Calculated properties

LAK + Boltzmann transport with a constant mean free path gives tetragonal ZrNiP2 (space group No. 129) (r2SCAN-optimized geometry) (remark: the same calculation in r2SCAN missed its lab check; so anisotropic that a polycrystal's value can lie far from the mean) an apparent carrier concentration from the magnitude of the mean Hall coefficient at 295 K of 2.10 ×10²² cm⁻³ and a μH/λ at 295 K (mean free path λ in nm) of 1.47 cm² V⁻¹ s⁻¹.